DFT results

compound; space group; theory; result
Mg2Fe3Sn; R-3m; r²SCAN; "mean Bader basin volume V_Bader of Mg 6.4 Å^3; mean Bader basin volume V_Bader of Fe 19.6 Å^3; mean Bader basin volume V_Bader of Sn 27.4 Å^3"
Hf-Zr-Rh compound HfZrRh2; Cmcm; r²SCAN; "mean Bader basin volume V_Bader of Hf 12.7 Å^3; mean Bader basin volume V_Bader of Zr 14.3 Å^3; mean Bader basin volume V_Bader of Rh 22.1 Å^3"
HfTa2P; Cmcm; r²SCAN; "mean Bader basin volume V_Bader of Hf 14.9 Å^3; mean Bader basin volume V_Bader of Ta 17.9 Å^3; mean Bader basin volume V_Bader of P 18.0 Å^3"
Fe-Al compound FeAl3; P4_2/mnm; r²SCAN; "mean Bader basin volume V_Bader of Fe 33.7 Å^3; mean Bader basin volume V_Bader of Al 9.1 Å^3"
W-Pd-Cu compound WPd14Cu; P4/mmm; r²SCAN; "mean Bader basin volume V_Bader of W 13.4 Å^3; mean Bader basin volume V_Bader of Pd 15.1 Å^3; mean Bader basin volume V_Bader of Cu 11.2 Å^3"
rubidium plutonium oxide Rb2Pu2O7; P2_1/c; r²SCAN+U; "mean Bader basin volume V_Bader of Rb 25.0 Å^3; mean Bader basin volume V_Bader of Pu 14.6 Å^3; mean Bader basin volume V_Bader of O 15.8 Å^3"
Rb3Sb2Br9; P2_1/c; r²SCAN+rVV10; "mean Bader basin volume V_Bader of Rb 29.5 Å^3; mean Bader basin volume V_Bader of Sb 20.4 Å^3; mean Bader basin volume V_Bader of Br 40.5 Å^3"
Mo-Al compound Mo3Al8; C2/m; r²SCAN; "mean Bader basin volume V_Bader of Mo 27.3 Å^3; mean Bader basin volume V_Bader of Al 10.3 Å^3"
CsNa2Cd2F7; I4/mmm; r²SCAN; "mean Bader basin volume V_Bader of Cs 32.6 Å^3; mean Bader basin volume V_Bader of Na 7.9 Å^3; mean Bader basin volume V_Bader of Cd 14.1 Å^3; mean Bader basin volume V_Bader of F 16.0 Å^3"
yttrium beryllium fluoride YBeF5; C2/c; r²SCAN; "mean Bader basin volume V_Bader of Y 12.6 Å^3; mean Bader basin volume V_Bader of Be 1.3 Å^3; mean Bader basin volume V_Bader of F 18.1 Å^3"
CaCoIrB2; I-4m2; r²SCAN; "mean Bader basin volume V_Bader of Ca 13.1 Å^3; mean Bader basin volume V_Bader of Co 12.3 Å^3; mean Bader basin volume V_Bader of Ir 20.0 Å^3; mean Bader basin volume V_Bader of B 11.6 Å^3"
K3IF8; I4/mmm; r²SCAN; "mean Bader basin volume V_Bader of K 18.9 Å^3; mean Bader basin volume V_Bader of I 11.8 Å^3; mean Bader basin volume V_Bader of F 15.2 Å^3"